Calculated properties

Mo2TeS3 (P3m1) by r²SCAN+rVV10 → electron effective mass 0.62 m_e
C10H16Ag2Br4N4 (P21/c) by r²SCAN+rVV10 shifted to the HSE06 gap → refractive index at long wavelengths 1.78, electronic permittivity 3.18, refractive index at 589 nm 1.82, birefringence at long wavelengths 0.105, birefringence at 589 nm 0.109, Abbe number 28
SrLa4Zn5 (P4/mmm) by r²SCAN → states at the Fermi level 0.78 per eV per atom
MgPd4Pt (Cmmm) by r²SCAN → states at Fermi level with spin-orbit coupling 1.04 per eV per atom
La2Ag5Al5 (Pmmm) by r²SCAN → plasma frequency 4.41 eV, rms Fermi velocity 6.81 ×10⁵ m/s, resistivity times mean free path 18.0 ×10⁻¹⁶ Ω m², lowest plasma frequency 4.05 eV, highest plasma frequency 4.59 eV, resistivity times mean free path along best axis 16.3 ×10⁻¹⁶ Ω m²
CaCo2B2N (I4/mmm) by r²SCAN → states at the Fermi level 0.38 per eV per atom
EuAgP4O12 (P21/c) by r²SCAN → field gradient Vzz (Ag) 3.72 ×10²¹ V/m², field gradient's asymmetry (Ag) 0.57
Mg2TiPt9 (P4/mmm) by r²SCAN → interband ε2 (0.5 eV) 28, interband ε2 (0.75 eV) 37, interband ε2 (1 eV) 35, interband ε2 (1.25 eV) 37, interband ε2 (1.5 eV) 34, interband ε2 (2 eV) 46